First-principles data

formula	space group	case	functional	remark	result
h-BN	P63/mmc	N on B's site next to O on N's site, at the measured lattice, charge 0, spin 1/2, about Cs symmetry, nucleus: B with 3 N at 1.44 to 1.45 Å, 3.12 Å from the atom with the most spin, mean of 2 alike	DFT-HSE06	in a test radical the isotropic part was over 25% off the all-electron value	a_iso(¹¹B) -0.08 MHz; dipolar hyperfine coupling T of ¹¹B (A∥ = a_iso + 2T) 0.70 MHz
Si₂N₂O	Cmc2₁	B_Si–P_Si complex, charge -1, spin 1/2, about C1 symmetry, nucleus: B with 1 O at 1.47 Å and 3 N at 1.57 to 1.59 Å, part of the defect, 3.03 Å from the atom with the most spin	DFT-HSE06	this charge is never the stable one; in a test radical the isotropic part was over 25% off the all-electron value	a_iso(¹¹B) 69.8 MHz; dipolar hyperfine coupling T of ¹¹B (A∥ = a_iso + 2T) 6.12 MHz
cubic diamond (C)	-	B_C–Sn_C complex, charge 0, spin 1/2, about C3v symmetry, nucleus: B with 3 C at 1.54 Å and 1 Sn at 1.94 Å, part of the defect and with the most spin	DFT-HSE06	in a test radical the isotropic part was over 25% off the all-electron value	a_iso(¹¹B) 77.9 MHz; dipolar hyperfine coupling T of ¹¹B (A∥ = a_iso + 2T) 30.5 MHz
B1 MgO	-	B_Mg–N_O complex, charge -1, spin 1/2, about Cs symmetry, nucleus: B with 1 N at 1.42 Å, 1 O at 1.50 Å and 1 Mg at 2.38 Å, part of the defect and with the most spin	r2SCAN on HSE06 geometries	this charge is never the stable one; in a test radical the isotropic part was over 25% off the all-electron value	a_iso(¹¹B) 796 MHz; dipolar hyperfine coupling T of ¹¹B (A∥ = a_iso + 2T) 34.1 MHz
4H-SiC	-	B_Si–Ge_Si complex, 4H polytype, charge 0, spin 1/2, on the hexagonal site of Si and the hexagonal site of Si, about C1 symmetry, nucleus: B with 3 C at 1.64 to 1.67 Å, part of the defect, 2.42 Å from the atom with the most spin	DD-PBE0 on HSE06 geometries	-	a_iso(¹¹B) -0.63 MHz; dipolar hyperfine coupling T of ¹¹B (A∥ = a_iso + 2T) 1.78 MHz; ¹¹B quadrupolar coupling constant C_Q 3.74 MHz; spin-up minus spin-down electron count in the atom's Voronoi cell 0.023 electrons